Q: What does LDA give for a S<sub>Se</sub> center (site 1 of 2) in Ag<sub>2</sub>Ga<sub>2</sub>Se<sub>3</sub>Te (space group C2, monoclinic) (1 of 12 replaced) (remark: doubtful: it includes the strain energy of another functional's geometry)?
A: The ΔE<sub>sub</sub> is -0.4 eV.

Task: estimate the PET-OMat-S+D3(BJ) (machine-learned potential) result for Zn substituting for Cu in CuSnSb (space group F-43m) (1 in 8).
Answer: ΔE<sub>sub</sub> 0.2 eV

Q: What does vdW-DF-cx give for a Ga<sub>Cu</sub> center in Cu<sub>2</sub>O (space group Pn-3m, cubic) (1 of 16 replaced) (remark: doubtful: it includes the strain energy of another functional's geometry)?
A: The ΔE<sub>sub</sub> is -0.1 eV.

Q: What does PBEsol give for Ti substituting for Zr in Zr2AgSe4 (space group I41/amd) (1 in 8)?
A: The ΔE<sub>sub</sub> is 0.7 eV.